Simulation summary

PBE gives the (001) surface plane of Mo (film thickness 7.9 Å) an average nearest-neighbour interatomic distance of 2.655 Å, a slab thickness between the outermost nuclei of 6.000 Å and a minimum nearest-neighbour distance of 2.630 Å.
PET-OMat-S (machine-learned potential) gives Co3AlFe2 [P-3m1] an aggregate shear-wave velocity V_S of 3.530 km/s and a Debye temperature from elastic constants of 517.9 K.